Simulation summary

compound, symmetry, theory, avg. Bader vol. (Ce) [Å^3], average QTAIM atomic volume of Cm [Å^3], avg. Bader vol. (Br) [Å^3]
CeCmBr₆, Amm2, r2SCAN+rVV10, 20.1, 19.6, 33.1